First-principles data

Compound, System, Method, Remark, Result
hydroxylated hexagonal La2O3(0001) (10.0 OH/nm²), "MoO2Cl2 adsorbed on a full inhibitor layer of aniline (bound by aniline + OH* → C6H6N* + H2O; 3.3 per nm²), 1.20 nm² surface unit cell, gas-phase pressure of 10 Pa", transition-state theory on r2SCAN+rVV10, "not checked against measurements; the slab has a lower form; the surface has many forms, and lower ones may exist; with estimated vibrations", "log₁₀ of the equilibrium fractional surface coverage of the undissociated molecule at 400 °C, reactions excluded -7.3"
clean Mo(110), "MoO2Cl2 adsorbed on a full inhibitor layer of benzenethiol (bound by PhSH → C6H5S* + ½ H2; 2.0 per nm²), less one molecule per cell,, 1.54 nm² surface unit cell, gas-phase pressure of 10 Pa", transition-state theory on r2SCAN+rVV10, not checked against measurements; with estimated vibrations, "log₁₀ of the equilibrium fractional surface coverage of the undissociated molecule at 400 °C, reactions excluded 0.0"
amorphous SiO2 film surface with an areal OH density of 4.1/nm², "HfCl4 adsorbed on a full inhibitor layer of (tert-butyl)(dimethylamino)dimethylsilane (bound by SiMe2(tBu)(NMe2) + H* → SiC6H15* + C2H7N; 2.1 per nm²), less one molecule per cell,, 1.45 nm² supercell", r2SCAN+rVV10, one patch of a glass that a learned potential made; the slab has a lower form, nearest-neighbor distance from the molecule's Cl to surface H 2.25 angstrom; nearest-neighbor distance from the molecule's Hf to surface O 2.36 angstrom; precursor Hf height relative to the top of the undisturbed layer (highest heavy atom) -2.6 angstrom; net QTAIM (Bader) charge of the adsorbed species -0.03 e
amorphous Al2O3 film surface with an areal OH density of 7.2/nm², "reaction [C6H5N]H* + MoO2(acac)2 → [C6H5N]MoO2(acac)* + Hacac (MoO2(acac)2 = bis(acetylacetonato)dioxomolybdenum) at a full inhibitor layer of aniline (bound by aniline + OH* → C6H6N* + H2O; 4.5 per nm²), 1.11 nm² supercell", HSE06-D3(BJ)//r2SCAN+rVV10, "not checked against measurements; from a constrained structure, not a true saddle; one patch of a glass that a learned potential made; the slab has a lower form", E_TS relative to the separated reactants 3.89 eV
clean TiN(100), "reaction Ru(EtCp)(NC4H4) → Ru(NC4H4)* + EtCp* (Ru(EtCp)(NC4H4) = (ethylcyclopentadienyl)(pyrrolyl)ruthenium), 1.16 nm² supercell", optB88-vdW//r2SCAN+rVV10, r2SCAN+rVV10 missed its lab check on barriers; crowded by its periodic images, "E_TS relative to the separated reactants -0.10 eV; largest local barrier along the path, from an on-path minimum 2.50 eV"
"Si0.5Ge0.5(100)-(2×1), with one H on each dimer atom", "reaction Si-H* + SiCl4 → Si-Cl* + SiHCl3, 1.22 nm² cell", r2SCAN+rVV10, one random arrangement of the alloy, Si–Cl separation at the saddle point for the bond that forms 2.36 angstrom; Si–H separation at the saddle point for the bond that forms 1.59 angstrom; d_TS(Si–H) of the bond cleaved in the reaction 1.83 angstrom; lower bound on ν_imag of the transition state 108 1/cm
clean Ru(0001), "reaction Ru(tmm)(CO)3 → Ru(tmm)(CO)2* + CO* (Ru(tmm)(CO)3 = tricarbonyl(trimethylenemethane)ruthenium) at a full inhibitor layer of dichlorodimethylsilane (bound by SiMe2Cl2 → SiC2H5Cl2* + ½ H2; 2.5 per nm²), less one molecule per cell,, 1.57 nm² surface unit cell, gas-phase pressure of 10 Pa", transition-state theory on optB88-vdW//r2SCAN+rVV10, "not checked against measurements; the inhibitors move aside, over an unknown barrier; with estimated vibrations", "log10 of the net turnover frequency in s⁻¹ at 150 °C, neglecting competing reactions 4.2; log10 of the net turnover frequency in s⁻¹ at 250 °C, neglecting competing reactions 4.2; log10 of the net turnover frequency in s⁻¹ at 350 °C, neglecting competing reactions 4.1"
clean Cu(111), "reaction [C6H12BO2]* + HfCl4 → Cl* + [C6H12BO2]HfCl3* at a full inhibitor layer of pinacolborane (bound by HBpin → BC6H12O2* + ½ H2; 2.7 per nm²), 1.48 nm² surface unit cell, gas-phase pressure of 10 Pa", transition-state theory on optB88-vdW//r2SCAN+rVV10, "not checked against measurements; from a constrained structure, not a true saddle; the product can fall back, so it assumes a further step that takes 1 s; the top may be a constrained point on the way into the layer; with estimated vibrations", "log10 of the net turnover frequency in s⁻¹ at 150 °C, neglecting competing reactions -20.2; log10 of the net turnover frequency in s⁻¹ at 250 °C, neglecting competing reactions -18.8; log10 of the net turnover frequency in s⁻¹ at 350 °C, neglecting competing reactions -17.9"
amorphous HfO2 film surface with an areal OH density of 6.7/nm², "diethylzinc adsorbed on a full inhibitor layer of (dimethylamino)trimethylsilane (bound by SiMe3(NMe2) + H* → SiC3H9* + C2H7N; 2.5 per nm²), less one molecule per cell,, 1.19 nm² supercell", transition-state theory on ωB97M-V//r2SCAN+rVV10, not checked against measurements; one patch of a glass that a learned potential made; with estimated vibrations, activation energy of non-dissociative desorption at 250 °C (Arrhenius) 1.04 eV; log10(k_des/s⁻¹) for molecular desorption at 150 °C 5.7; log10(k_des/s⁻¹) for molecular desorption at 250 °C 8.1; log10(k_des/s⁻¹) for molecular desorption at 350 °C 9.6
bare W(110), "reaction [C4H9S]* + Mo(PhEt)2 → [C4H9S]Mo(PhEt)* + PhEt (Mo(PhEt)2 = bis(ethylbenzene)molybdenum) at a full inhibitor layer of butanethiol (bound by BuSH → C4H9S* + ½ H2; 6.1 per nm²), less one molecule per cell,, 1.48 nm² cell, gas at 10 Pa", transition-state theory on r2SCAN+rVV10, "not checked against measurements; from a constrained structure, not a true saddle; the reference layer relaxed to a lower form; with estimated vibrations", "log10 of the frequency factor for reaction of the adsorbed molecule in s⁻¹ at 250 °C 11.6; common logarithm of the forward reaction rate coefficient (per second, from the adsorbed state) at 250 °C -37.8"
"amorphous MoO3 slab with a surface OH density of 4.1 per nm², modeling the native oxide on molybdenum", "reaction [C5H4N]H* + MoO2Cl2 → [C5H4N]MoO2Cl* + HCl at a full inhibitor layer of pyridine (bound by pyridine → C5H4N* + H*; 2.0 per nm²), 1.46 nm² supercell", rev-vdW-DF2//r2SCAN+rVV10, "not checked against measurements; a structure isn't fully relaxed; from a constrained structure, not a true saddle; its electronic state is in doubt; one patch of a glass that a learned potential made", reaction barrier from the adsorbed state 1.24 eV
"Si(100)-(2×1), with one NH2 and one H on each dimer, and every NH2 on the same side of the row", "reaction Mo(CO)6 → Mo(CO)5* + CO, 1.18 nm² cell, gas at 10 Pa", transition-state theory on optB88-vdW//r2SCAN+rVV10, r2SCAN+rVV10 missed its lab check on sticking probabilities, "Arrhenius activation energy referenced to the adsorbed state at 250 °C 1.31 eV; common logarithm of the forward reaction rate coefficient (per second, from the adsorbed state) at 250 °C 0.4; log10 of the reverse rate constant in s⁻¹ at 250 °C 5.2; log10 γ (γ = reaction probability per collision) at 250 °C -11.7"
bare NiSi(010) slab cut from the Pnma cell with b as its shortest edge, "reaction Hf(NEtMe)4 → C12H31HfN4* + H* (by C-H scission; Hf(NEtMe)4 = tetrakis(ethylmethylamido)hafnium), 2.26 nm² surface unit cell, gas-phase pressure of 10 Pa", transition-state theory on rev-vdW-DF2//r2SCAN+rVV10, this method missed its lab check on sticking probabilities; assumes that the H is carried off; the slab has a lower form; with estimated vibrations, "log10 of the net turnover frequency in s⁻¹ at 150 °C, neglecting competing reactions 1.6; log10 of the net turnover frequency in s⁻¹ at 250 °C, neglecting competing reactions 3.6; log10 of the net turnover frequency in s⁻¹ at 350 °C, neglecting competing reactions 3.3; log10 of the net turnover frequency in s⁻¹ at 450 °C, neglecting competing reactions 1.9"
Cu2O(100) with 5.6 bridging OH/nm² (model of native copper oxide), "reaction O-H* + HfCl4 → O-HfCl3* + HCl at a full inhibitor layer of bis(dimethylamino)dimethylsilane (bound by SiMe2(NMe2)2 + H* → SiC4H12N* + C2H7N; 1.4 per nm²), less one molecule per cell,, 1.43 nm² surface unit cell, gas-phase pressure of 10 Pa", transition-state theory on HSE06-D3(BJ)//r2SCAN+rVV10, "not checked against measurements; from a constrained structure, not a true saddle; the true top may be higher; with estimated vibrations", "Arrhenius activation energy referenced to the adsorbed state at 250 °C 0.73 eV; common logarithm of the forward reaction rate coefficient (per second, from the adsorbed state) at 250 °C 6.1"
"model of the native oxide film on cobalt, wurtzite CoO(0001) with bridging OH at a surface density of 5.7 nm⁻²", "reaction O-H* + HfCp(NMe2)3 → O-Hf(NMe2)3* + CpH (HfCp(NMe2)3 = (cyclopentadienyl)tris(dimethylamido)hafnium), 1.40 nm² surface unit cell, gas-phase pressure of 10 Pa", transition-state theory on optB88-vdW//r2SCAN+rVV10, r2SCAN+rVV10 missed its lab check on sticking probabilities; a higher saddle may lie on the way; a lower path may exist; includes a rearrangement of the surface; this method nearly closes the oxide's gap; with estimated vibrations, "common logarithm of the forward reaction rate coefficient (per second, from the adsorbed state) at 250 °C 5.6"
amorphous Si3N4 bearing 4.3 fluorine atoms and 4.3 NH groups per square nanometer, "methoxo(methyl)bis(methylcyclopentadienyl)hafnium adsorbed, 1.16 nm² supercell", rev-vdW-DF2//r2SCAN+rVV10, not checked against measurements; one patch of a glass that a learned potential made; the slab has a lower form, "molecular E_ads, negative for exothermic adsorption -0.91 eV"
clean Rh(111), "reaction MoO2Cl2 → MoOCl2* + O* at a full inhibitor layer of butanethiol (bound by BuSH → C4H9S* + ½ H2; 7.0 per nm²), 0.99 nm² supercell", r2SCAN+rVV10, "not checked against measurements; an inhibitor lifts off the surface, over an unknown barrier; from a constrained structure, not a true saddle; includes a rearrangement of the surface; r2SCAN+rVV10's magnetism here may be an artefact; the inhibitors move aside, over an unknown barrier", "E_TS relative to the separated reactants 4.64 eV; reaction barrier from the adsorbed state 5.18 eV; shift of the transition-state energy by the inhibitor, inhibited less uninhibited surface, each at its best site 6.28 eV"